| Compound | Case | Functional | Remark | Result |
|---|---|---|---|---|
| the reaction Ni(CH2CHCH2)2* → Ni(CH2CHCH2)* + CH2CHCH2* on Ni/Si-terminated NiSi(010) (axes b < a < c) | - | harmonic transition-state theory on optB88-vdW//rev-vdW-DF2 | the same calculation in rev-vdW-DF2 missed its lab check on barriers | log10 of the forward rate constant in s⁻¹ at 200 °C 10.5; log10 of the forward rate constant in s⁻¹ at 300 °C 11.1; log10 of the forward rate constant in s⁻¹ at 400 °C 11.6; log10 k_b (s⁻¹ per site, unit coverages) at 300 °C 2.3; log10 of the reactive sticking probability at 300 °C 0.0 |
| step HCOOH* → COOH* + H* on TMM-precovered Ru(10-15) (2.2 TMM/nm²) | 1.35 nm² cell, tmm: trimethylenemethane | harmonic transition-state theory on optB88-vdW//rev-vdW-DF2 | the same calculation in rev-vdW-DF2 missed its lab check on clean surfaces' barriers; the layer rearranges into a lower form than its reference; an adsorbed state may be short-lived; the layer has a lower arrangement that the search missed; the barrier may be too high, as the path starts above the reactants' lowest state; counts from the reactant's rearranged layer; the top may be too high, as its layer is in a higher form than the reactant's; the search may have missed a lower arrangement of the layer | log10 of the forward rate constant in s⁻¹ at 200 °C 7.4; log10 of the forward rate constant in s⁻¹ at 300 °C 8.4; log10 of the forward rate constant in s⁻¹ at 400 °C 9.1 |